Simulation summary

With r²SCAN+D3(BJ)-ATM, we obtain for Ba3P2S8 (R-3m) an electron effective mass of 0.41 electron masses.
Calculations on rocksaline MoMgN2 ((10-10) plane strained biaxially by +3%) with r2SCAN yield a static dielectric constant of 16.6.
Calculations on AlMo2ZrN4 (P3m1) (same cell size and shape as WMo2AlN4) with r²SCAN+SOC yield a density of states within about 0.2 eV of the Fermi level of 0.463 states/eV per atom.
Calculations on Al4Ga2P5As (P3m1) with r2SCAN yield a lowest optical phonon at the zone centre (negative if imaginary) of 53.71 cm⁻¹, a mean electronic relative permittivity of 8.161, a long-wavelength refractive index (mean over directions) of 2.857 and a birefringence (extraordinary less ordinary index) of -0.007.